Calculated properties

According to r²SCAN, orthorhombic SnTi3N (Cmcm) has an average volume per atom of 14.9 Å3/atom.

At the r²SCAN level, hexagonal Y6Ca2RaO12 (P-6) shows a phonon mean free path at 50% cumulative lattice thermal conductivity at room temperature (BTE, r2SCAN) of 25.2 nm, an isotropic average of the lattice thermal conductivity tensor at room temperature without isotopic disorder (phonon Boltzmann equation, r2SCAN meta-GGA) of 3.95 W m⁻¹ K⁻¹ and a four-phonon contribution to the total scattering rate of heat-carrying phonons at room temperature (BTE, r2SCAN) of 6.4 %.

At the r2SCAN+rVV10 level, orthorhombic SnCu2Te3 (Imm2) shows a modulus of elasticity in shear of 23 GPa and a Young's modulus of 61 GPa.

According to phonons at Γ and the response to a field (r2SCAN), hexagonal yttrium indium oxide (P63cm) has a static dielectric constant used in AMSET of 12.6 and an effective polar phonon energy of 66 meV.

At the r²SCAN level, tetragonal Ni2MgGe2 (I4/mmm) shows a ρ_calc of 6.31 g/cm3, a decomposition energy ΔEd (compound minus competing phases) of 101 meV/atom, an atomization energy per atom of 3.98 eV per atom and a density of states at the Fermi level of 0.52 per eV per atom.

At the r2SCAN+DMFT at 600 K with a fixed double counting level, tetragonal GaNi6Si (P4/mmm) (remark: with mostly assumed scattering) shows a paramagnetic-state electron thermal conductivity at 600 K from dynamical mean-field theory of 28.5 W m⁻¹ K⁻¹.

At the r²SCAN level, orthorhombic GaZn3Y4 (Pmm2) shows a majority-minus-minority spin polarisation of the current of 5 %, a smallest principal plasma frequency of 1.95 eV, a highest Drude plasma frequency along any direction of 4.55 eV, a resistivity × mean free path (ρλ) of 16.9 10⁻¹⁶ Ω m², a ρλ along the best axis of 10.1 10⁻¹⁶ Ω m² and a resistivity × electron MFP, worst axis of 47.7 10⁻¹⁶ Ω m².

According to phonons alone in r2SCAN, at 300 K, ScTi2N2 (R-3m) (spin-orbit: if heavy) has an electron-phonon resistivity ρe-ph at room temperature of 38.16 uOhm cm and an electron mean free path λ at room temperature (r2SCAN, with any SOC correction) of 5.1 nm.

At the r²SCAN level, tetragonal Co3Fe13 (P4/mmm) shows a magnetization M of 2.48 μ_B/atom.

At the r²SCAN level, the (110) surface of BaIr2In5 (Immm) shows a surface energy per unit area of 0.85 J/m^2.

According to r2SCANh, eulytine-type bismuth germanate has an E_f of -1.59 eV per atom.

According to Boltzmann equation in the hybrid HSE06, Sm2CoMnO6 (P21/c) (remark: without scattering by spins) has a κph anisotropy ratio (max/min, 300 K, HSE06-BTE) of 1.32, a lattice thermal conductivity along the least conductive direction at room temperature (BTE, HSE06) of 5.27 W m⁻¹ K⁻¹ and an average lattice thermal conductivity at room temperature (HSE06) of 5.99 W m⁻¹ K⁻¹.

At the r²SCAN level, Sc3Se4 (Cmmm) shows a ρ_calc of 4.69 g/cm3, a decomposition energy ΔEd (compound minus competing phases) of -9 meV/atom, an atomization energy per atom of 5.13 eV per atom and a density of states at the Fermi level of 0.29 per eV per atom.

According to HSE06, rhombohedral Au3Rb3Sb2 (R-3m) has a theoretical direct gap Eg^dir of 1.69 eV.

According to r2SCAN+DMFT at 600 K with J = 0.2 eV and a fixed double counting, tetragonal Ni7Fe5 (P4/mmm) (j: 0.2, double counting: fixed, bands: r2scan, kelvin: 600) (remark: with mostly assumed scattering) has a paramagnetic-state electron thermal conductivity at 600 K from dynamical mean-field theory of 44.1 W m⁻¹ K⁻¹.

According to r²SCAN, tetragonal SnZrTe (P4/nmm) has a ratio of the second-largest to the largest principal plasma energy of 1, a flat-surface solar absorptance of 52 %, a daylight transmittance at a film thickness of 10 nm of 22 %, a −ε′/ε″ (633 nm) of 0.00, a reflectance at 633 nm of 48 % and an absolute reflectance anisotropy between polarizations at 633 nm of 3 points.

According to r²SCAN, tetragonal BaLi2GeTe4 (I-42m) has a theoretical EP at the smallest direct gap of 0.00 eV.

According to r2SCAN, for the best-conducting or the mean polarisation, tetragonal Au2SmSi2 (I4/mmm) (wavelength: 450, thickness: 10) has a threshold energy for interband transitions to give ε″ = 1 (most conductive or averaged polarisation) of 0.31 eV.

According to r2SCAN+rVV10, orthorhombic InCo4As3 (Imm2) has a magnetization M of 0.04 μ_B/atom.

According to r2SCAN+rVV10, hexagonal PbZnBa (P63/mmc) has a magnetization M of 0.00 μ_B/atom.

According to r2SCAN, of the electrons alone, at long wavelengths, LiCuO (I4/mmm) has a birefringence magnitude of 0.143 and an index of refraction of 2.333.

At the r²SCAN level, W2Fe3Si (P63/mmc) shows a maximum local moment m_max of 2.45 μ_B, a magnetic polarization J of 1.13 T, a magnitude of the spin polarisation P at the Fermi energy of 11 % and a FM stabilisation energy against the most favourable competing order of 16 meV per magnetic atom.

At the r²SCAN level, monoclinic Al8Fe3 (1 0 -1) (C2/c) shows a surface energy per unit area of 1.56 J/m^2.

According to r²SCAN, monoclinic Sc4SiTe3 (P2/c) has an average volume per atom of 24.4 Å3/atom.